Calculated properties

crystal & system & functional & remark & log10 uptake-rate ratio, Cu(111) over SiOCH, at 150 °C (lower bound) & upper bound for the uptake rate on Cu(111) relative to that on SiOCH, as log10, at 150 °C \\
\hline
bare Cu(111) versus methylated amorphous SiO2 (a model of SiOCH), with 2.8 Si-CH3 and 1.4 OH per nm² & initial uptake of bis(ethylcyclopentadienyl)ruthenium after the inhibitor 1-hexyne (100 Pa; a full layer wherever it stays), precursor at 10 Pa & transition-state theory on optB88-vdW//r²SCAN+rVV10 (no better than guessing on published processes) & r2SCAN+rVV10 missed its lab check on sticking probabilities; first steps on ideal surfaces, not a film's selectivity; one patch of a glass that a learned potential made; the limits are for a further step that takes 1 s or no time; the slab may have a lower form; this approach missed its lab check on selectivity; uptake on Cu(111) is rough; uptake on SiOCH may be too high & 9.4 & 18.1 \\